Simulation summary

When the (010) surface plane of scotlandite (PbSO3) (5.3 Å film) is calculated with HSE06@PBE, the theoretical energy band gap is 4.4 eV.
When trigonal Ga2BSbAs2 [P3m1] is calculated with HSEsol, the theoretical energy band gap is 1.4 eV.